According to r2SCAN+U, a substitutionally disordered alloy of Ca0.7Sr0.3Ni4O8 in R-3m, No. 166 has an avg. NN spacing (Ca–O) of 2.38 Å and an avg. NN spacing (Sr–O) of 2.47 Å.
At the DFT-HSE06 level, Cl8Cu2Ga2Se7 in C2/c, No. 15 shows a theoretical monolayer band gap of 2.74 eV.
According to r2SCAN+rVV10 with HSE06 band edges, interstitial Fe in 2H-WS2 in P63/mmc (in the growth that favours it most) has a defect formation energy with E_F halfway between the VBM and CBM of 2.08 eV.
According to r2SCAN+rVV10 with HSE06 band edges, a rhenium atom occupying a molybdenum lattice site in 3R-molybdenum disulphide in R3m, No. 160 has a trap level E_t − E_v (+/0) of 1.18 eV and a trap depth E_c − E_t (+/0) of 0.24 eV.
At the r2SCAN+U level, the MnO8Ta2Zn2(010) surface in C2/c, No. 15 (top layer 2 O, then Zn2MnO2 (out of Zn2MnTa2O2), 2 Ta (out of Zn2MnTa2O2) and 4 O, from the bulk band edges) shows a CBM depth below vacuum of 2.40 eV.
According to DFT-r2SCAN, an yttrium atom occupying a germanium lattice site next to a fluorine atom occupying an oxygen lattice site in hexagonal germania (remark: Y_Ge can rearrange into a lower defect) has a pair binding energy (energy cost of separating the pair) for (F_O–Y_Ge)^+ formed from F_O^+ + Y_Ge^0 of 1.39 eV, a pair binding energy (energy cost of separating the pair) for (F_O–Y_Ge)^0 formed from F_O^+ + Y_Ge^- of 1.92 eV and a pair binding energy (energy cost of separating the pair) for (F_O–Y_Ge)^2- formed from F_O^- + Y_Ge^- of 0.21 eV.
At the r2SCAN with HSE06 band edges level, a vacancy on the lithium sublattice in BeLiP in P4/nmm, No. 129 (in the growth that favours it most) shows a defect formation energy with E_F halfway between the VBM and CBM of 0.04 eV.
According to DFT-r2SCAN, Gd3Al5O12 (GdAG) in Ia-3d, No. 230 has a total magnetic moment per atom of 0.00 μB per atom.
According to DFT-HSE06, the AsP3Sn2Zn2(110) surface in C2, No. 5 (top layer half a plane of Zn, then P, from the bulk band edges) has an E_vac − E_VBM of 5.29 eV.
At the DFT-r2SCAN level, the ordered Ge0.3125Si0.6875(001) surface in P1, No. 1 (top layer Si, then Ge, Si and Ge, from the bulk band edges) shows an E_vac − E_VBM of 4.85 eV.
According to DFT-HSE06, N on O's site in LiTa3O8 in C2/c (site 8f at 0.12 0.32 0.08) has a trap level E_t − E_v (3+/2+) of 1.47 eV and a trap depth E_c − E_t (3+/2+) of 3.51 eV.
At the r2SCAN+U level, the F6NiPdZn(10-10) surface in P-31c, No. 163 (top layer ZnF2 (out of ZnNiF4), then NiF2 (out of ZnNiF4) and Pd2F4) shows a theoretical forbidden gap width at the crystal surface of 1.20 eV.
At the DFT-r2SCAN level, the dilute limit of Ta doping in ordered TiGe1.5Si0.5 in Pmma, No. 51 (remark: it replaces Ti; with a chemical potential of -1.33 eV for the replaced atom) shows a solution energy relative to the elemental solute of -0.32 eV.
At the r2SCAN with HSE06 band edges level, a magnesium atom occupying an yttrium lattice site in Hf2O5Se2Y2 in I4/mmm, No. 139 (in the growth that favours it most) (remark: further charges may be stable) shows a formation energy (charge 0, Fermi level at VBM) of 1.84 eV and a formation energy (charge -1, Fermi level at VBM) of 1.97 eV.
According to DFT-r2SCAN, diffusion of interstitial silicon in GaSb (gallium antimonide) (zinc-blende, 2+ charge state) has an energy barrier for migration in three dimensions of 1.35 eV.
At the DFT-r2SCAN level, the InLa2Si2(110) surface in Pbam, No. 55 (top layer In, then Si) shows an In surface-atom displacement along the outward normal, referenced to the slab center of -0.19 Å.
At the r2SCAN with HSE06 band edges level, a hydrogen interstitial defect in Ca3OSi in Pnma, No. 62 (in the growth that favours it most) (remark: further charges may be stable) shows a formation energy (charge +1, Fermi level at VBM) of 0.72 eV and a formation energy (charge -1, Fermi level at VBM) of 1.87 eV.
At the r2SCAN with HSE06 band edges level, a boron atom occupying a gallium lattice site in FeGa3 (iron trigallide) in P42/mnm, No. 136 (site 4c at 0 0.5 0, in the growth that favours it most) shows a defect formation energy with E_F halfway between the VBM and CBM of 1.60 eV.
According to r2SCAN+rVV10, CrS4V in C2, No. 5 has a Cr magnetic moment of 2.50 μB and a V magnetic moment of 0.45 μB.
According to DFT-HSE06, CuI (copper iodide) in P4/nmm, No. 129 has a theoretical monolayer band gap of 3.46 eV.
According to r2SCAN with HSE06 band edges, interstitial H in Ca2P2S6 in P21/c (in the growth that favours it most) (remark: further charges may be stable) has a defect formation energy with E_F halfway between the VBM and CBM of 1.75 eV.
According to DFT-HSE06, the (100) surface of Sr(SCN)2 in C2/c (ending in S over C, from the bulk band edges) has a CBM depth below vacuum of 2.31 eV.
According to r2SCAN with HSE06 band edges, Ca on Rb's site in RbIO4 in I41/a (remark: further charges may be stable) has a no. of unpaired electrons for defect charge +1 of 0.00 and a no. of unpaired electrons for defect charge 0 of 1.
At the DFT-r2SCAN level, the double perovskite InIrO6Sr2(011) surface (top layer O, then Sr) shows a work function of 4.43 eV.
According to DFT-r2SCAN, the (110) surface of BaZn5 in Cmcm (ending in Zn over Zn and, on the other side, ending in Ba over 2 Zn) has an averaged surface energy E_surf of 0.76 J m⁻² and a mean tensile surface stress τ (in-plane average) of 0.9 N/m.
At the DFT-r2SCAN level, a random alloy of Gd2Si0.25Ge0.75O5 in P21/c shows an atomic volume of 13.5 Å³/atom.
According to r2SCAN with HSE06 band edges, an oxygen self-interstitial in orthorhombic BiBO has a trap level E_t − E_v (2+/0) of 1.52 eV, a trap depth E_c − E_t (2+/0) of 3.85 eV, a trap level E_t − E_v (0/-) of 3.32 eV, a trap depth E_c − E_t (0/-) of 2.05 eV, a trap level E_t − E_v (-/2-) of 3.66 eV and a trap depth E_c − E_t (-/2-) of 1.71 eV.
According to DFT-r2SCAN, the Co3FeGa4(001) surface in P4/mmm, No. 123 (top layer half a plane of Fe, then Ga) has an isotropic surface stress f (tensile positive) of 0.4 N/m.
According to DFT-HSE06, holmium on the cadmium site in CdCsHoTe3 in Cmcm, No. 63 (remark: further charges may be stable; 4f levels left out) has a trap level E_t − E_v (+/0) of 1.87 eV and a trap depth E_c − E_t (+/0) of 0.32 eV.
According to DFT-r2SCAN, the (010) surface of SbO(SO4) in P-1 (ending in O over S and O, from the bulk band edges) has an E_vac − E_VBM of 8.06 eV.
According to DFT-HSE06, a copper interstitial defect next to a tin atom occupying a hafnium lattice site in monoclinic hafnia (remark: shallow levels aren't counted) has a highest charge state in which the defect is stable of 3 e.
At the r2SCAN with HSE06 band edges level, a vacancy on the zirconium sublattice in Ba4O10Zr3 in I4/mmm, No. 139 (site 4e at 0 0 0.14) (remark: further charges may be stable) shows a ZPL of the conduction-band-to-defect transition (initial charge state -3) of 2.80 eV, a lattice relaxation energy for electron capture by the -3 charge state of 0.83 eV, a mean phonon energy ħω for electron capture at q = -3 of 38 meV, a HR factor S, lower limit (e⁻ capture, charge state -3) of 21.7, a classical ΔE_b for nonradiative electron capture at charge -3 of 1.16 eV and a luminescence band maximum for radiative capture of an electron by the defect with charge -3 of 1.97 eV.